Simulation summary

compound & space group & system & functional & remark & result \\
\hline
rhombohedral TiBaO$_3$ & R3m & Ru$_{\mathrm{i}}$ & DD-RSH-CAM & a lower state may be missing; this method missed its lab check on levels & E$_{ZPL}$ (hole capture, initial charge +2) 2.70 eV; structural relaxation energy after a defect of charge +2 captures a hole 1.19 eV; mean phonon energy E$_{ph}$ for capture of a hole by the +2 charge state 62 meV; S (Huang–Rhys, lower bound) for h⁺ capture at q = +2 19.2; ΔE$_b$ (classical, nonradiative hole capture, q = +2) 0.48 eV; peak emission energy E$_{em}$ for hole capture at charge +2 (if radiative) 1.51 eV \\
Si-Ge oxidation in SiH(GeH$_3$)(OH)-GeH$_3$ (cluster model for SiGe) by peroxyethanoic acid with added HF, aqueous & - & 3 further explicit waters, etchant at 1 mol/L, its parts already together, multistep oxidation & LC-ωPBE-D3(BJ)/SMD//B3LYP-D4 & this method missed its lab check; ωB97M-V's barriers for Ge and SiGe are far above those from measured etch rates & Gibbs free energy barrier at 25 °C (largest rise from the reactants or any preceding minimum) 95.1 kJ mol⁻¹; log10 of the Eyring rate constant per bond (s⁻¹) at 25 °C and 1 M preassociated etchant -3.9 \\
clean InN(10$\bar{1}$0) surface & - & reaction SiH4(g) → SiH3* + H* (dissociative adsorption; SiH3 goes to the In atom and H to the N atom) at two top atoms that face each other across a trough (bare In and bare N), 1.61 nm² cell & r2SCAN+rVV10 & - & ZPE shift of the forward reaction barrier, from the adsorbed state -0.11 eV; ΔZPE of the transition state relative to the separated reactants -0.07 eV; zero-point correction to E$_{ads}$ before reaction 0.04 eV \\
amorphous 5:1:3 indium-gallium-zinc oxide & - & Zn atom (bonded to 5 O; 2.85 Å from the defect) at interstitial H (charge -1; as a hydroxyl; nearest metals Zn at 2.5 Å, Zn at 2.8 Å, In at 2.8 Å, In at 2.8 Å and Zn at 2.8 Å) & HSE06 on r2SCAN geometries & such values missed their lab check; a learned potential made the glass; it may ionize in a larger cell; metals trap two of the electrons, and in HSE06 such forms are almost never as stable as charge +1; includes a lasting rearrangement of the glass & ⁶⁷Zn quadrupole coupling C_Q (eQV_zz/h) 17.6 MHz \\
Ca-substituted wurtzite ZnO (25% cation-site substitution) & - & (0001) film at +2% biaxial strain, one quasi-random Zn36Ca12O48 cell & DFT (PBEsol) & the same calculation in r2SCAN+rVV10 missed its lab check & ε∞ (E ⊥ c) 4.43; high-frequency dielectric constant parallel to the c axis 4.44 \\
clean Pd(111) surface & - & C atom (bonded to O and 2 C, and to Pd of the surface; C-O 1.35 Å, C-C 1.43 to 1.52 Å, C-surface Pd 2.16 Å) of intact adsorbed hexafluoroacetylacetone (enol), coverage 0.95 per nm² & r2SCAN on r2SCAN+rVV10 geometries & - & ground-state Bader charge of C 0.59 e; final-state Bader charge of C, including the core-hole charge -0.47 e; adsorbate Bader electron gain in the core-hole state (overstates charge transfer) 0.90 \\
Ge(001)-(2×1):H surface, apart from the reacting sites & - & reaction GeH3SiH3(g) → GeH3* + SiH3* (dissociative adsorption) at the two atoms of one dimer (bare Ge and bare Ge), 2.56 nm² cell & r2SCAN+rVV10 & this method missed its lab check on barriers & activation energy from the adsorbed state 0.50 eV; apparent activation energy (TS relative to the separated reactants) -0.04 eV; reverse barrier 2.09 eV; overall energy barrier (largest rise from any state to a later one) 0.50 eV \\
m-HfO$_2$ & - & C$_{\mathrm{O}}$-Li$_{\mathrm{i}}$, charge +1, on the O site with 4 Hf at 2.14 to 2.25 Å, atom: Hf with 6 O at 2.05 to 2.28 Å, 1 C at 2.13 Å and 1 Li at 2.81 Å, 2.1 Å from the defect & HSE06 ΔSCF on r2SCAN geometries & such values missed their lab check, which had only other elements; the frozen core may make Hf's shifts 10 to 20% too large & Hf 4f core-level shift relative to the perfect crystal -0.60 eV \\
hexagonal La$_2$O$_3$(0001) hydroxylated to 10.0 OH/nm² & - & reaction OH* + NH3 → NH2* + H2O (surface group's replacement), 1.20 nm² cell & ωB97M-V//r2SCAN+rVV10 & not checked against measurements; the product isn't quite the equation's & energy of the separated products relative to the separated reactants 1.73 eV; reaction energy ΔE, separated reactants → adsorbed products (before desorption) 0.92 eV; ΔE$_{des}$ of the gaseous product 0.82 eV \\
the reaction Rh(EtCp)(cod)* → Rh(cyclo[CH2CH2CHCHCH2CHCHCH])(EtCp)* + H* on Rh(111) precovered with 5.7 NH per nm² & - & 1.57 nm² cell, cod: 1,5-cyclooctadiene & optB88-vdW//rev-vdW-DF2 & the same calculation in rev-vdW-DF2 missed its lab check on clean surfaces' barriers; any barrier to entering the layer is left out & apparent activation barrier, referenced to the gas-phase reactant -0.01 eV \\
Ga-Zn-O in the amorphous phase (Ga:Zn at. ratio 1:2) & - & Ga atom (bonded to 6 O; 3.46 Å from the defect) at an O vacancy holding one H (charge -1; as H on metal; the missing O was bonded to 2 Ga and 1 Zn; nearest metals Zn at 1.8 Å, Ga at 1.9 Å, Ga at 2.1 Å, Zn at 2.7 Å and Ga at 3.4 Å) & LAK on r2SCAN geometries & such values missed their lab check; a learned potential made the glass; metals trap two of the electrons, and in HSE06 such forms are almost never as stable as charge +1 & gallium-71 quadrupolar coupling C_Q -14.9 MHz \\
coherently strained Al$_{0.25}$Ga$_{0.75}$N on GaN(0001) & - & Ga atom (bonded to 3 N at 1.94 Å; 2.0 Å from the defect's centre; 4.2 Å into the Al0.25Ga0.75N from the interface at the Ga face (0001) of GaN) at an N vacancy (charge +1; 3.5 Å into the Al0.25Ga0.75N from the interface at the Ga face (0001) of GaN) in a stack & r2SCAN ΔSCF on HSE06 geometries & atoms' shifts narrowly missed their lab check; one small model of the interface; the alloy is an ordered stand-in; includes this model's interface dipole & Ga 2p core-level shift (CLS) from the mean binding energy inside the GaN in the absence of the defect 0.61 eV \\